Simulation summary

r2SCAN+rVV10 run on MFM capacitor at 0 V (ferroelectric: tetragonal P4mm BaTiO₃ (001), both electrodes: Pt (001)), BaO-terminated, 17 cation planes thick, fcc Pt electrodes lattice-matched to the film, sharp monodomain model, top interface's terminal cations fully replaced by Ca, P pointing down, away from the top interface (remark: not checked against measurements) finished: change in electron barrier height at the top interface relative to the stoichiometric interface = 0.30 eV
PBEsol on r2SCAN+rVV10 geometries run on short-circuited Pt(111)/Hf₀.₅Zr₀.₅O₂(111)/Pt(111) capacitor with the film in the ferroelectric Pca2_1 phase, 6 cation planes thick, ordered alloy, fcc Pt strained to fit the film, abrupt single-domain model, polarization counted from cubic fluorite, with 1/2 O removed and 1/2 N added for each outermost cation at its top interface, polarized away from the top interface (remark: not checked against measurements; an electrode reconstructed in the reference capacitor) finished: change in electron barrier height at the top interface relative to the stoichiometric interface = -0.30 eV
LDA on r2SCAN+rVV10 geometries run on shorted PbTiO₃ FeCAP (P4mm phase, (001) orientation) with RuO₂-terminated SrRuO₃(001) on both sides, N = 17 cation planes, PbO-ended film, epitaxially strained cubic perovskite SrRuO₃ electrodes, abrupt interfaces, one polar domain, 100% Ca on the outermost cation sites at the top interface, P up (toward the top interface) (remark: not checked against measurements; sensitive to spin; a band edge is near the Fermi level in r2SCAN+rVV10, so carriers may spill into the film; a band edge is near the Fermi level in r2SCAN+rVV10, so carriers may spill into the film in the reference capacitor) finished: change in electron barrier height at the top interface relative to the stoichiometric interface = -0.01 eV
RPBE on r2SCAN+rVV10 geometries run on Mo/o-Hf₀.₅Zr₀.₅O₂/Mo stack in short circuit ((001)-oriented Pca2_1 film, (110)-oriented metal), 8 cation planes thick, ordered alloy, bcc Mo strained to fit the film, abrupt single-domain model, polarization counted from cubic fluorite, with 1/6 O removed for each outermost cation at its top interface, polarized toward the top interface (remark: not checked against measurements) finished: change in electron barrier height at the top interface relative to the stoichiometric interface = 0.13 eV